Simulation summary

bare tungsten(110), reaction SiMe2Cl2 → SiC2H6* + Cl* + Cl* (in which further bonds part too; SiMe2Cl2 = dichlorodimethylsilane), 1.13 nm² periodic slab model / r2SCAN+rVV10 / Bader charge on the reacting W atom in the transition state: 0.06 e / Bader charge on the reacting Si atom in the transition state: 2.76 e / Bader charge on the reacting Cl atom in the transition state: -0.80 e